DFT results

crystal; space group; case; theory; remark; strain normal to the (110) plane [%]
tetragonal ZnCdMg2Se4; P4/mmm, #123; (110)-plane biaxial strain: -2.25%; r²SCAN; -; 1.624
rutile-type IrO2; -; (110)-plane biaxial strain: -1%; r²SCAN; -; 0.560
tetragonal KHF2; I4/mcm, #140; (110)-plane biaxial strain: +1.2%; LDA; -; -0.786
Mo5RuAl2; P-4m2; +0.8% biaxial strain in the (110) plane; GGA-PBEsol; -; -0.622
tetragonal Zr3HfO8; I-42m, #121; (110)-plane biaxial strain: +1.5%; GGA-PBEsol; -; -1.174
tetragonal AuNaF4; I4/mcm, #140; (110)-plane biaxial strain: +2%; GGA-PBE; -; -1.014
CuNi4GaSe8; F-43m; -1.5% biaxial strain in the (110) plane; GGA-PBEsol; doubtful; 1.587
tetragonal BaTiO3; P4mm; -2.4% biaxial strain in the (110) plane; GGA-PBE; -; 1.234